First-principles data

Crystal  System  Theory  Remark  q_As (IAO, ground state) [e]
As-terminated In0.5Ga0.5As(001) capped with Al2O3  As atom (bonded to 1 Ga at 2.47 Å, 1 As at 2.49 Å and 1 In at 2.65 Å; 2.3 Å from the defect's centre; 1.0 Å into the In0.5Ga0.5As from the interface) at a regular As-As bond with added H (charge +1; 1.4 Å into the In0.5Ga0.5As from the interface) in a stack  HSE  one small model of the interface; the alloy is an ordered stand-in  -0.14